Simulation summary

TaAu2 in P6/mmm, (30-31) slab by r²SCAN+rVV10 → work function φ 4.8 eV